- BaErCuS$_3$ [Cmcm]: r2SCAN meta-GGA strongest infrared line 184 cm-1, strongest infrared line's intensity 696 km/mol, total infrared intensity 2007 km/mol, highest polar longitudinal frequency 315 cm-1
- BaV$_2$O$_6$ (barium metavanadate) [C2/m]: r2SCAN meta-GGA strongest infrared line 836 cm-1, strongest infrared line's intensity 1997 km/mol, total infrared intensity 8715 km/mol, highest polar longitudinal frequency 1040 cm-1
- SrMg$_2$ZnF$_8$ [Cmmm]: r2SCAN meta-GGA strongest infrared line 472 cm-1, strongest infrared line's intensity 756 km/mol, total infrared intensity 3018 km/mol, highest polar longitudinal frequency 598 cm-1
- MnCrF$_4$ [P2$_1$/c]: r2SCAN+U and HSE06 strongest infrared line 398 cm-1, strongest infrared line's intensity 262 km/mol, total infrared intensity 1512 km/mol, highest polar longitudinal frequency 589 cm-1
- SrY$_2$PdO$_5$ [P4/mbm]: r2SCAN meta-GGA strongest infrared line 633 cm-1, strongest infrared line's intensity 1507 km/mol, total infrared intensity 7170 km/mol, highest polar longitudinal frequency 747 cm-1
- FePS [P2$_1$/c]: r2SCAN meta-GGA strongest infrared line 378 cm-1, strongest infrared line's intensity 964 km/mol, total infrared intensity 3014 km/mol, highest polar longitudinal frequency 508 cm-1
- Fe2O(PO4) [C2/c]: r2SCAN+U and PBEsol+U strongest infrared line 1046 cm-1, strongest infrared line's intensity 1398 km/mol, total infrared intensity 8679 km/mol, highest polar longitudinal frequency 1095 cm-1
- orthorhombic yttrium orthocobaltite: r2SCAN+U strongest infrared line 529 cm-1, strongest infrared line's intensity 637 km/mol, total infrared intensity 3950 km/mol, highest polar longitudinal frequency 693 cm-1